| Crystal | Space group | System | Functional | Remark | Defect formation energy [eV] |
|---|---|---|---|---|---|
| ZrNbN2 | No. 51 | V_N[0] defect (next to 2 Nb and 4 Zr), supercell size: 32 atoms, reference: pure elements | GGA-PBE | doubtful: it includes the strain energy of another functional's geometry | 3.28 |